First-principles data

We ran PBEsol on monoclinic YScIn2N4 (space group No. 8) and found that its volume is 12.7 Å³ per atom.
We ran HSE06 on trigonal KScCdF6 (space group No. 149) and found that its calculated band gap is 7.34 eV.
We ran SG4 on Zr2Zn3Al (space group Pmm2) and found that its formation energy is -0.39 eV per atom.
We ran BEEF-vdW on tetragonal Sc2HfCu (space group No. 123) (-0.5% uniaxial deformation along [001]) and found that its lowest optical phonon at the zone centre (negative if imaginary) is 102.8 cm⁻¹.
We ran r2SCAN on Mg3ZnO4 (space group P3m1) (+1% uniaxial strain along [0001]) and found that its volume is 11.9 Å³ per atom.
When orthorhombic ZnPt2In (space group No. 25) (+1% (010) biaxial strain, out-of-plane dimension fixed) is calculated with rMS-RPBEl, the density of states within about 0.2 eV of the Fermi level is 0.271 states/eV per atom, the mean Fermi velocity is 10.41 10⁵ m/s, the energy relative to the unstrained cell is 3.852 meV/atom and the mean in-plane stress, positive in tension is 3.603 GPa.
We ran r2SCAN on CsKBi2O4 (space group C2) and found that its static dielectric constant is 15.3.
We ran revTPSS on tetragonal Y2HfO3 (space group No. 139) and found that its formation energy is -2.63 eV per atom.
When wurtzite SiGe (space group P63mc) (+1.2% biaxial strain in the (0001) plane) is calculated with M08-HX, the calculated band gap is 2.80 eV. In experiments on Si0.5Ge0.5 (alloy, amorphous), the optical gap is 1.43 eV (film, hydrogenated a-Si,Ge:H, about 50 at.% Ge, magnetron sputtered, Tauc plot).
When tetragonal ordered AlAs0.5Sb0.5 (space group No. 122) (+2.4% (001) biaxial strain, out-of-plane dimension fixed) is calculated with HSE06, the calculated band gap is 1.78 eV.
When tetragonal CaRhNiPb2 (space group No. 119) is calculated with r2SCAN, the density is 9.129 g/cm³, the mean distance to the nearest neighbour is 2.778 Å, the lattice constant a is 4.272 Å, the lattice constant c is 12.28 Å and the mean distance from the Pb site to its 5 nearest neighbours is 2.718 Å.
We ran PET-OMAD-S (machine-learned potential) on tetragonal TiMoRu6 (space group No. 123) and found that its shear modulus (Hill average) is 119.5 GPa, its Young's modulus (Hill average) is 312.8 GPa, its elastic constant C11 is 383.6 GPa, its elastic constant C12 is 218.5 GPa, its elastic constant C13 is 218.5 GPa and its elastic constant C33 is 371.7 GPa.
When tetragonal BeZn2CdSe4 (space group No. 111) is calculated with r2SCAN+D4, the volume is 22.4 Å³ per atom.
We ran AM05 on Rb2Mg2PSb (space group P4mm) and found that its volume is 30.5 Å³ per atom.
When Cs2MgIBr3 (space group Immm) is calculated with vdW-DF-C09, the volume is 38.6 Å³ per atom.
We ran HSE06 on rhombohedral MgHg6Se5Te2 (space group No. 160) and found that its volume is 30.8 Å³ per atom.
We ran PET-OMat-S (machine-learned potential) on tetragonal CaCo2SiP (space group No. 107) and found that its bulk modulus is 110 GPa.
When TlInCl3 (space group R3) is calculated with GW (G0W0 from r2SCAN), the calculated band gap is 3.61 eV.
We ran LDA on Sn3Ge3S3Te2Se (space group Cm) (remark: doubtful) and found that its hole mass (harmonic mean over directions) is 0.221 m_e.
When orthorhombic FrRb3I4 (space group No. 65) (using the FrK3I4 cell parameters) is calculated with DD-RSH-CAM, the calculated band gap is 6.46 eV.
When orthorhombic ordered Ge0.75Si0.25 (space group No. 51) is calculated with PBEsol, the lowest optical phonon at the zone centre (negative if imaginary) is 67.17 cm⁻¹.
We ran HSEsol on tetragonal NbIrCo2 (space group No. 123) (under biaxial strain of -0.8% in the (110) plane) and found that its lowest optical phonon at the zone centre (negative if imaginary) is 166.2 cm⁻¹.
We ran PBEsol on A-type lanthanum oxide (+2% uniaxial deformation along [1-100]) and found that its energy relative to the unstrained cell is 1.727 meV/atom and its uniaxial stress, positive in tension is 1.758 GPa.
We ran PET-MAD-S 1.6 (machine-learned potential) on rhombohedral FrLuSe2 (space group No. 166) (under biaxial strain of +1.6% in the (10-10) plane) and found that its volume is 33.4 Å³ per atom.
We ran HSE06 on HfTaGaC (space group P-3m1) (+0.5% biaxial strain in the (11-20) plane) and found that its calculated band gap is 0.00 eV.
We ran WC on tetragonal Zr2TiZn (space group No. 131) (remark: doubtful: it includes the strain energy of another functional's geometry) and found that its formation energy is -0.12 eV per atom.
We ran PBEsol on monoclinic VMo2 (space group No. 12) and found that its volume is 14.5 Å³ per atom.
When triclinic AgSbAsF12 (space group No. 1) is calculated with rVV10, the volume is 14.0 Å³ per atom.
We ran PBEsol on orthorhombic Ba4AsBr5 (space group No. 71) (remark: doubtful) and found that its hole mass (harmonic mean over directions) is 2.274 m_e.
When tetragonal barium aluminum tantalate (Ba2AlTaO6) (space group No. 123) is calculated with PBEsol, the shear modulus (Hill average) is 114.8 GPa, the Young's modulus (Hill average) is 281.9 GPa, the elastic constant C11 is 343.9 GPa, the elastic constant C12 is 105.4 GPa and the elastic constant C13 is 106.3 GPa.
We ran PBEsol on YRu2Sb2 (space group I4/mmm) (remark: without LO-TO splitting) and found that its highest zone-center phonon frequency is 265 cm⁻¹.
When tetragonal ordered Ga0.8Al0.2As (space group No. 119) is calculated with GFN1-xTB (tight binding), the shear modulus (Hill average) is 28.55 GPa, the Young's modulus (Hill average) is 73.13 GPa, the Poisson's ratio (Hill average) is 0.281, the Vickers hardness (empirical estimate) is 4.311 GPa, the longitudinal speed of sound in a polycrystal is 4.418 km/s and the transverse speed of sound in a polycrystal is 2.439 km/s.